* ordered Ta<sub>0.5</sub>Nb<sub>0.5</sub>P (space group Pc), Ta<sub>P</sub>[0] (site 2 of 2), 32-atom cell, from the pure elements: vdW-DF3-opt2 (remark: doubtful: it includes the strain energy of another functional's geometry) defect formation energy 5.46 eV
* MgHg2S3 (space group Cmc21), (100) surface, 12.3 Å film: DFT (PBEsol) surface energy 0.23 J/m2
* ordered In<sub>0.5</sub>Al<sub>0.5</sub>N (space group Pna2<sub>1</sub>), (010) face, 10.0 Å film: DFT (PBEsol) surface energy 1.90 J/m2
* AgGaTe<sub>2</sub> (silver gallium telluride) (space group R3m), (11-20) face, 11.1 Å film: hybrid DFT (HSE06) calculated smallest direct gap 0.887 eV; vs experiment: bulk AgGaTe2 (chalcopyrite, I-42d): band gap = 1.32 eV (298 K, direct)
* intermetallic Ca<sub>2</sub>CoIn<sub>8</sub> (space group P4/mmm), In<sub>i</sub>[0], 33-atom cell: BEEF-vdW density of states within about 0.4 eV of the Fermi level 0.504 states/eV per atom
* Hf<sub>3</sub>Si<sub>2</sub> (hafnium silicide) (space group P4/mbm), (100) face, 10.5 Å film: hybrid DFT (HSE06) work function 3.82 eV
* AsSBr (space group P2<sub>1</sub>/m): HISS calculated smallest direct gap 2.179 eV
* Ba<sub>2</sub>SrNb<sub>2</sub>O<sub>8</sub> (barium strontium niobium oxide) (space group R-3m): MS2 (remark: doubtful: it includes the strain energy of another functional's geometry) energy of formation -2.93 eV/atom
* Sr<sub>2</sub>Sc<sub>2</sub>Bi<sub>2</sub>S (strontium scandium bismuth sulfide) (space group I4/mmm), V<sub>S</sub>[0], 35-atom cell: DFT (PBEsol) density of states within about 0.4 eV of the Fermi level 0.958 states/eV per atom
* MoV<sub>3</sub>S<sub>8</sub> (molybdenum vanadium sulfide) (space group P1), N<sub>S</sub> (site 5 of 8), 1 in 16: r2SCAN+D3(BJ) density of states within about 0.4 eV of the Fermi level 0.304 states/eV per atom, spin polarisation near the Fermi level -2.35 %, net spin moment of the cell 4.377 μB, largest spin moment on one atom 0.970 μB
* Ta2Ge (space group I4/mcm), neutral Ge vacancy, 24-atom cell: DFT (r2SCAN) density of states within about 0.4 eV of the Fermi level 0.598 states/eV per atom
* intermetallic YScAg<sub>4</sub> (space group Cmmm): DFT (PBEsol) bulk modulus 96 GPa
* intermetallic Ti<sub>3</sub>Mo (space group Fm-3m): AM05 (remark: doubtful: the cell and its end members may not have kept one structure) energy of mixing from Mo and Ti in the Im-3m structure -63.33 meV/atom
* intermetallic La<sub>4</sub>Pt<sub>3</sub>Au (space group Pmm2): DFT (r2SCAN) lattice constant a 3.999 Å, lattice constant b 4.602 Å, lattice constant c 11.25 Å
* intermetallic YZn<sub>2</sub>Al<sub>2</sub> (space group I4/mmm), Ne<sub>i</sub>[0], 25-atom cell, from the pure elements: DFT (r2SCAN) defect formation energy 4.18 eV
* Sn3Ge8C3 (space group Cm): hybrid DFT (HSE06) density of states within about 0.4 eV of the Fermi level 0.079 states/eV per atom
* intermetallic Pd<sub>4</sub>CuIn (space group C2/m), (010) face, 7.6 Å film: hybrid DFT (HSE06) (remark: doubtful: it includes the strain energy of another functional's geometry) surface energy 1.45 J/m2
* ordered ZnS<sub>0.625</sub>Se<sub>0.375</sub> (space group Pmm2), As<sub>Se</sub> (site 2 of 2), 1 in 6: N12 calculated widest gap near the Fermi level 1.221 eV, calculated gap between filled and empty levels 0.000 eV
* Ca<sub>2</sub>SnTe<sub>3</sub> (calcium tin telluride) (space group Immm): DFT (r2SCAN) volume 32.7 Å³/atom
* intermetallic RhCo (space group P4/mmm), (110) face, 9.2 Å film: DFT-LDA work function 5.19 eV
* CaPt4Si2 (space group P42/mnm), Na substituting for Ca, 1 in 4: DFT (r2SCAN) lattice constant a 7.774 Å, lattice constant c 3.785 Å, mean distance from the doped site to its 20 nearest neighbours 3.293 Å, change in volume per atom -0.502 %
* MgSiO<sub>3</sub> ilmenite, Fe<sub>Si</sub>, 12.5% Fe: DFT (r2SCAN) (remark: doubtful: the run may have ended in a false, metastable or unconverged electronic or spin state) net spin moment of the cell 4 μB, largest spin moment on one atom 3.364 μB
* NaCr3O8 (space group C2/m), P substituting for O (site 3 of 3), 1 in 24: hybrid DFT (HSE06) substitution energy 4.90 eV
* NbCoSi (space group P4/nmm), In substituting for Si, 1 in 8: MACE-MPA-0 (machine-learned potential) substitution energy 3.25 eV